{"formula": "Na₂Li₃RuO₄", "sg": "C2, monoclinic", "xc": "GGA-PBEsol", "magnetic moment [μB/atom]": 0.30}
{"formula": "BaRuTeO₆", "sg": "P312, trigonal", "xc": "HSE", "magnetic moment [μB/atom]": 0.22}
{"formula": "Mn₂Rh₃Ge", "sg": "P3̄m1, trigonal", "xc": "r²SCAN", "magnetic moment [μB/atom]": 1.52}
{"formula": "CaMnCl₆", "sg": "C2, monoclinic", "xc": "BEEF-vdW", "magnetic moment [μB/atom]": 0.38}